We ran PBEsol on HSE06 geometries on In on Hf's site next to Ta on Hf's site in monoclinic HfO2 (P21/c) (charge +1, spin 1/2, about C1 symmetry, nucleus: Hf with 7 O at 2.03 to 2.20 Å, 2.14 Å from the atom with the most spin) and found that its spin density integrated over the atom's Voronoi cell is -0.011 electrons.
When substitutional Pt on the Si site (Pt$_{\mathrm{Si}}$) in 4H-CSi (P6$_{3}$mc) (4H polytype, charge +1, spin 1/2, on the hexagonal site of Si, about Cs symmetry, nucleus: Pt with 4 C at 2.01 to 2.07 Å, part of the defect and with the most spin) is calculated with PBEsol on HSE06 geometries, the spin density integrated over the atom's Voronoi cell is 0.273 electrons.
When a complex of substitutional Te and substitutional Bi (Te$_{\mathrm{Si}}$–Bi$_{\mathrm{Si}}$) in Si-I (charge 0, spin 1/2, about C3v symmetry, nucleus: Si with 4 Si at 2.34 to 2.36 Å, 5.74 Å from the atom with the most spin, mean of 3 alike) is calculated with r2SCAN on HSE06 geometries (remark: probably depends on the cell's size), the spin density integrated over the atom's Voronoi cell is 0.006 electrons.
When F on O's site next to Ti on Hf's site in HfZrO4 (Pc) (polar orthorhombic phase, Hf and Zr in alternate (001) planes, charge +2, spin 1/2, on the O site with 1 Hf and 2 Zr at a mean 2.11 Å, about C1 symmetry, nucleus: Zr with 7 O at 2.02 to 2.36 Å, 2.36 Å from the atom with the most spin) is calculated with PBEsol on HSE06 geometries, the spin density integrated over the atom's Voronoi cell is -0.003 electrons.